First-principles data

Calculations on holes in Ca4NiO6 [R-3c] with HSE06 + spin-orbit coupling (remark: The holes are so heavy that they may hop rather than move in bands, which the calculation assumes) yield a thermopower at 300 K for a doping level of 1e+18 cm⁻³ of 776 μV/K, a thermopower at 300 K for a doping level of 1e+19 cm⁻³ of 578 μV/K, a thermopower at 300 K for a doping level of 1e+20 cm⁻³ of 380 μV/K and a thermopower at 300 K for a doping level of 1e+21 cm⁻³ of 187 μV/K. With r2SCAN, we obtain for CaIr [#194] a size of the Ir NMR quadrupolar coupling CQ of 410 MHz and a highest Ir NQR frequency of 205 MHz. Calculations on As₂Te₂Se [#166] with r2SCAN + spin-orbit coupling (remark: The undoped crystal's own electrons and holes change the coefficient by 10 μV/K or more up to 10¹⁸ per cm³ at 600 K and up to 10¹⁹ at 900 K, and the second set's often at heavier doping and lower temperature too. Those values, of which some even have their sign reversed, hang on the gap, and on giving electrons and holes the same relaxation time. r2SCAN usually makes a gap too narrow. HSE06 gives these bands a gap of 0.61 eV) yield an intrinsic Seebeck coefficient at 900 K of -74 μV/K. With r2SCAN, we obtain for Mg₂Ti [#164] (remark: The state that began with all its spins parallel has lost its moments, and lies 1.0 meV per spin above this order in r2SCAN, which is far less than parallel spins do in the model. So its spins don't follow the model, and none of these values can be relied on) an antiferromagnetic ordering temperature of 38 K, a magnetic transition temperature from mean-field theory (MFT) of 77 K, a paramagnetic Curie temperature θp of -325 K and a magnon energy bandwidth of 130 meV.